First-principles data

1. Ti3ZnC (space group P63/mmc): r2SCAN phonon-limited resistivity at 300 K 78 μΩ cm
2. GaAl3N4 (space group P-43m), at 5 GPa: PBEsol lowest optical phonon at the zone centre (negative if imaginary) 243.3 cm⁻¹, mean lattice thermal conductivity at 300 K 133.9 W/(m K), mean lattice thermal conductivity at 300 K with a single isotope of each element 141.1 W/(m K)
3. YPd2Al (space group P63/mmc), at 12 GPa: PET-OMAD-S (machine-learned potential) lowest optical phonon at the zone centre (negative if imaginary) 91.10 cm⁻¹
4. Sr2HfSnO6 (space group C2/m), on the lattice of Sr2TiSnO6: PBEsol static dielectric constant 18